{"formula": "Rh2PtInB", "sg": "P4/mmm", "xc": "r2SCAN", "colour CIELAB (L*)": 82, "colour CIELAB (a*)": -5, "colour CIELAB (b*)": 6, "colour CIELAB (C*)": 7}
{"formula": "Hf₂CS MAX phase", "xc": "r2SCAN", "mean Bader basin volume (Hf) [Å³]": 12.3, "mean Bader basin volume (C) [Å³]": 14.3, "mean Bader basin volume (S) [Å³]": 20.6}